Sc2SbTe (#194) was studied in r²SCAN+rVV10, where its calculated band gap equals 0.00 eV. Within r²SCAN+U, the titanium vanadium oxide Ti2V2O7 (#12) is found to have a calculated band gap of 1.49 eV. t-hafnium dioxide was studied in HSE06, where its calculated band gap equals 6.36 eV. Experiment gives HfO2 (phase not stated) a band gap of 5.8 eV (approximate value). Within r²SCAN+rVV10, the samarium gold antimonide Sm3Au3Sb4 (#220) (remark: 4f levels left out) is found to have a calculated band gap of 0.73 eV.